Computed values

1. clean 2×1-reconstructed Si(001) surface with one Ga impurity just beneath the reaction site, reaction BH3(g) → BH2* + H* (dissociative adsorption) at the two atoms of one dimer (bare Si and bare Si), surface supercell of 2.36 nm²: rev-vdW-DF2//r2SCAN+rVV10 (remark: not checked against measurements) pre-reaction adsorption energy, negative when bound -1.95 eV, reaction energy relative to the separated reactants -1.87 eV
2. silicon (Si), complex formed by a substitutional platinum atom and hydrogen at an interstitial site (Pt(Si)–H(i)), μ_tot(q = +1) = 0 μB, μ_tot(q = 0) = 1 μB: DD-r2SCAN generalized coordinate change ΔQ, charge states +1/0 3.27 amu^½ Å, max. atomic displacement, +1/0 0.54 Å
3. amorphous InGaZnO4 of low density (5.53 g/cm³), O atom (bonded to 1 In, 1 Ga and 1 Zn; 2.76 Å from the defect) at an O vacancy holding two H (charge 0; as two H on metals; the missing O was bonded to 1 Ga and 2 Zn; nearest metals Zn at 1.7 Å, Ga at 2.2 Å, Zn at 2.6 Å, Zn at 3.3 Å and Ga at 3.7 Å): r2SCAN (remark: not checked against measurements; a learned potential made the glass; includes a lasting rearrangement of the glass; with the core hole its sign may differ) O 1s BE shift (initial state only) vs. mean O BE of the defect-free film -0.10 eV, O 1s BE shift (initial state only, same atom, defective minus pristine) 0.16 eV
4. gas-phase dissociative ionization e⁻ + Hf(NMe2)2 → Hf(NMe2)⁺ + NMe2 + 2 e⁻: B2GP-PLYP-D3(BJ)//ωB97X-D3(BJ) (remark: not checked against measurements) thermochemical reaction threshold ΔE(0 K) 9.82 eV
5. diamond (carbon), boron at an interstitial site (B(i)), neutral charge state, 1 unpaired electron, defect concentration 1 × 10²⁰ cm⁻³: HSE06 (partly with r2SCAN force constants) + T-matrix and Boltzmann transport (remark: the same calculation in r2SCAN missed its lab check; leaves out scattering by the defect's spin or reorientation; from a small supercell, whose images affect the defect strongly) mean phonon-defect scattering rate τ⁻¹ at a frequency of 4 THz 0.69 ns⁻¹, mean phonon-defect scattering rate τ⁻¹ at a frequency of 6 THz 4.9 ns⁻¹, mean phonon-defect scattering rate τ⁻¹ at a frequency of 8 THz 35 ns⁻¹, mean phonon-defect scattering rate τ⁻¹ at a frequency of 12 THz 140 ns⁻¹, mean phonon-defect scattering rate τ⁻¹ at a frequency of 16 THz 170 ns⁻¹, mean phonon-defect scattering rate τ⁻¹ at a frequency of 24 THz 120 ns⁻¹
6. fifth intermediate in the aqueous cleavage of the Si-N bond of Si(NH2)2(OH)-NHSiH3 (a cluster model of silicon nitride) by water (helped by H3PO4), 3 further explicit waters, etchant at 1 mol/L, associative path; at this point: adduct: B3LYP-D4/C-PCM Si–N distance to the leaving group 1.723 Å
7. β-Si3N4 in P63/m, Al on Si's site next to C on Si's site, charge 0, spin 1/2, about C1 symmetry, nucleus: Al with 4 N at 1.81 to 1.93 Å, part of the defect, 3.33 Å from the atom with the most spin: PBEsol on HSE06 geometries e²qQ/h of ²⁷Al 5.30 MHz, atomic spin population (Voronoi partitioning) 0.001 electrons
8. gaseous HfCl3I, name: trichloroiodohafnium: ωB97M-V//ωB97X-D3(BJ) Hf 5d AO contribution to the excess-electron MO (optimized anion) 61 %, Hf 6s AO contribution to the excess-electron MO (optimized anion) 16 %, Cl 3p AO contribution to the excess-electron MO (optimized anion) 8 %, I 5p AO contribution to the excess-electron MO (optimized anion) 5 %, portion of the geometry-optimised anion's extra-electron orbital falling outside the shells occupied in the free atoms 10 %, r_rms (added-electron orbital, anion at its optimized geometry) 1.8 Å
9. methylated a-SiO2 (SiOCH model) with 2.8 Si-CH3 and 1.4 OH per nm², reaction OH* + FC6H4NH2 → C6H5FN* + H2O, supercell area of 1.45 nm²: HSE06-D3(BJ)//r2SCAN+rVV10 (remark: r2SCAN+rVV10 missed its lab check on barriers; one patch of a glass that a learned potential made; the slab may have a lower form) energy barrier with respect to the adsorbed state 1.89 eV, ΔETS (vs. separated reactants) 0.84 eV
10. wurtzite GaN with B on 8.33% of the cation sites, (0001) film at +1% biaxial strain, one quasi-random Ga44B4N48 cell: PBEsol (remark: the same calculation in r2SCAN+rVV10 missed its lab check) ε∞,⊥ 5.91, out-of-plane optical dielectric constant (parallel to c) 6.02
11. interstitial H in amorphous In-Ga oxide (In:Ga = 1:5), 180-atom sample no. 2: HSE06 + transition-state theory with r2SCAN prefactors (remark: a learned potential made the glass; the activation energy is too high, to judge by measurements) log10 of the defect diffusion coefficient in cm²/s for charge state +1 at 100 °C -19.3, log10 of the defect diffusion coefficient in cm²/s for charge state +1 at 200 °C -15.7, log10 of the defect diffusion coefficient in cm²/s for charge state +1 at 300 °C -13.4, log10 of the defect diffusion coefficient in cm²/s for charge state +1 at 400 °C -11.8
12. a-InGaZnO (In:Ga:Zn = 4:2:3), O atom (bonded to 2 In and 1 Ga at 1.81 to 2.17 Å), non-defective cell, melt-quench realization 3: LAK on r2SCAN geometries (remark: such values missed their lab check; a learned potential made the glass) ¹⁷O C_Q 4.52 MHz
13. the reaction chain-C6* → CCCC* + C2* on Al/Ni-terminated NiAl(110), chain-C6: a chain of bare carbon atoms: optB88-vdW//rev-vdW-DF2 (remark: not checked against measurements) energy of reaction with all species adsorbed separately 0.13 eV
14. bare α-Al2O3(0001) slab, ordered monolayer of the phosphonic acid C2H7O3P (R-PO(OH)2 → RPO3H* + H*, R = ethyl, H* on a surface anion), 3.41 × 10¹⁴ molecules/cm², 2 per cell: r2SCAN+rVV10 on rev-vdW-DF2 geometries (remark: this kind of calculation missed its lab check; such changes were mostly too negative; protons moved, so the layer isn't quite the equation's product; includes a rearrangement of the surface) ΔΦ (vacuum level shift, no band bending) -0.75 eV
15. beryllium telluride (BeTe) in F-43m, no. 216, glide on (111) with slip vector 1/6[11-2], glide set, on the plane adjacent to a pre-existing intrinsic stacking fault, as in twinning: r2SCAN (remark: not checked against measurements) unstable stacking fault energy γ_usf relative to the perfect crystal, relaxed only along the fault normal 854 mJ/m², fraction of the full slip at which the generalized stacking fault energy peaks, relaxed only along the normal 0.5, theoretical shear strength from the maximum slope of the γ-surface slip path, with relaxation only perpendicular to the slip plane 12.16 GPa, total fault energy after complete slip with respect to the perfect lattice (normal relaxation only) 23.9 mJ/m²
16. gas-phase dissociative electron attachment e⁻ + ZrCl3(NEtMe) → ZrCl2(NEtMe) + Cl⁻: PBE0-D3(BJ)//ωB97X-D3(BJ) (remark: not checked against measurements) thermochemical reaction threshold ΔE(0 K) 1.47 eV
17. the reaction cyclo[C(C(CH3)2)CHCHC(CH3)(O)CHCH]* → cyclo[C(C(CH2)(CH3))CHCHC(CH3)(O)CHCH]* + H* on Ru(10-11): rev-vdW-DF2 C–H distance in the transition state, breaking bond 1.50 Å, imaginary frequency of the transition state (magnitude, rigid slab) 958 cm⁻¹, q_Bader(ads) at the TS -1.06 e, ZPE(TS) − ZPE(reactant state) -0.14 eV
18. scission of surface-bound P2 to 2 surface-bound P atoms on the Al/Sc termination of Al3Sc(111): r2SCAN+rVV10//rev-vdW-DF2 (remark: not checked against measurements) energy of reaction with all species adsorbed separately -0.92 eV
19. sinoite (disilicon dinitride oxide), phosphorus incorporated on the nitrogen sublattice (P(N)): DD-RSH-CAM (remark: a further charge may be stable) lowest stable defect charge state -2 e
20. gaseous Zn(OEt)2, name: diethoxozinc: ωB97M-V//ωB97X-D3(BJ) O 2p component of the MO emptied upon vertical ionization 74 %, H 1s component of the MO emptied upon vertical ionization 14 %, C 2p component of the MO emptied upon vertical ionization 6 %, root-mean-square radius of the orbital emptied on vertical ionisation 1.5 Å
21. CHNCH on Si-terminated tetragonal MoSi2(112): r2SCAN+rVV10//rev-vdW-DF2 (remark: the same calculation in rev-vdW-DF2 missed its lab check; the surface itself rearranges) formation energy relative to CH4(g), NH3(g) and H2(g) 3.62 eV
22. germanium (Ge), substitutional tantalum atom (Ta(Ge)), q = -1, spin state 2S = 2: PBEsol (remark: from a small supercell, whose images affect the defect strongly) distance between Ta and its 4 nearest Ge neighbours 2.51 Å
23. ClF3 adsorbed on TiN(111), with a full layer of NH in the places of the next N, coverage 1.08 per nm², reacted: split into F2Cl (on Ti) and F (on Ti), 1 Cl-F bond opened: rev-vdW-DF2 (remark: not checked against measurements; an idealized termination) adsorption energy of the reacted state relative to the gas-phase molecule (negative if exothermic) -5.42 eV
24. Br⁺ fragment ion production via e⁻ + FeBr2(CO) → FeBr(CO) + Br⁺ + 2e⁻ in the gas phase: CCSD(T)//ωB97X-D3(BJ) (remark: not checked against measurements) thermochemical reaction threshold ΔE(0 K) 14.67 eV